Computed values

- tetragonal ordered In$_{0.5}$Al$_{0.5}$P in P$\bar{4}$m2, point defect As$_\text{P}$: r²SCAN net atomic charge of As from Bader analysis, defect charge state 0 -1.48 e